Simulation summary

PbAt2 (R-3m) by r²SCAN+rVV10 → volume per atom 45 A^3/atom
Sc2Te3 (Immm), (010)-oriented surface, 8.7 Å thin film by PBEsol → E_vac − E_CBM 4.5 eV
Ba3Ti2MnO9 (P-3m1), neutral antisite Mn on the Ti sublattice (Mn(Ti)), cell size N_atoms = 45 by PBEsol → total spin moment per cell 12 μB, maximum spin magnetic moment on a single atom 2.399 μB
Li12Ta3BiO16 (R3m) by r2SCAN (remark: doubtful) → hole conductivity effective mass (directional harmonic mean) 2.694 m_0
D022 VPt3 (I4/mmm), As substituting for Pt (site 2 of 2), 1 in 24 by HSE12s → electronic DOS in a window of about ±0.4 eV centered on the Fermi energy 0.492 states/eV per atom, degree of spin polarisation around EF 15.63 %, maximum spin magnetic moment on a single atom 1.976 μB
CsSnF2Br (Cm), (010) surface, 3.6 Å film by PBEsol → calculated minimum vertical band gap 3.083 eV
Ba3ScTa2O9 (P-3m1), F incorporated on the O sublattice (F(O)) (next to 2 Ta), sublattice concentration 1/18 by LDA → electronic DOS in a window of about ±0.4 eV centered on the Fermi energy 0.236 states/eV per atom
In3GaP2As2 (Fmm2), neutral antisite As on the P sublattice (As(P)), 32-atom cell, chemical potentials of the pure elements by PBEsol → formation energy E_f 0.1 eV
delafossite ScAgO2 (R-3m), (11-20) surface, 4.8 Å film by HSE06 → E_vac − E_CBM 2.0 eV
CaAuAgIn (F-43m), (110)-oriented surface, 9.8 Å thin film by PBEsol → vacuum work function 3.3 eV
IrPdGe2 (Pmn2_1), (100)-oriented surface, 3.6 Å thin film by HSE06 → calculated E_gap 0.0 eV
Pt (Fm-3m), (111) surface, 9.0 Å film by r2SCAN → vacuum work function 5.8 eV; vs observed: work function 5.93 eV (fcc, single crystal, (111) face, field emission probe hole)
Ag7Cu2In3 (Pm), Sn incorporated on the In sublattice (Sn(In)) (12-fold site), sublattice concentration 1/9 by r²SCAN+SOC → electronic DOS in a window of about ±0.4 eV centered on the Fermi energy 0.285 states/eV per atom
Ta2WGe3Si3 (C2), (001)-oriented surface, 13.2 Å thin film by PBEsol → vacuum work function 4.2 eV
BaScP (P4/nmm) by PBEsol (remark: without LO-TO splitting) → maximum zone-center phonon frequency (no LO-TO splitting) 317 cm⁻¹
Co2PtCu4Al3 (P3m1) by optB88-vdW → electronic DOS in a window of about ±0.4 eV centered on the Fermi energy 0.775 states/eV per atom, degree of spin polarisation around EF -40.45 %, maximum spin magnetic moment on a single atom 0.986 μB
Ca4RhAg3 (R-3m) by PBEsol → C33 86.68 GPa, C44 20.48 GPa, ν (Hill average) 0.302, polycrystalline P-wave velocity 3.841 km/s, vt (polycrystal) 2.045 km/s, Debye temperature (elastic) 240.1 K
In6P5As (Pm), neutral P vacancy (site 5 of 5), 24-atom cell by PBEsol → calculated gap between the highest occupied and lowest unoccupied levels 0.000 eV
Fr5Br4I (Immm), (100) surface, 5.2 Å film by HSEsol → calculated E_gap 4.4 eV
LaNiSb2 (P4/nmm), Al substituting for Ni, 12.5% Al by LAK → electronic DOS in a window of about ±0.4 eV centered on the Fermi energy 0.515 states/eV per atom
CdHg2SeTe2 (Cmc2_1), (010)-oriented surface, 7.8 Å thin film by PBEsol → ionization potential 5.1 eV
Au5Sn (R32), Na substituting for Au (next to 10 Au and 2 Sn), 1 in 20 by PBEsol → electronic DOS in a window of about ±0.4 eV centered on the Fermi energy 0.275 states/eV per atom
Ti2Se (C2/m), (110) surface, 9.8 Å film by r²SCAN+SOC → electronic DOS in a window of about ±0.2 eV centered on the Fermi energy 0.904 states/eV per atom
In4GaAs3Sb2 (Cm), neutral In vacancy (V(In)) (site 4 of 4), cell size N_atoms = 30 by r2SCAN → mean radial shift ⟨Δr⟩ of the defect's first neighbours (negative if inward) -0.315 angstrom, maximum atomic displacement in the host lattice 0.434 angstrom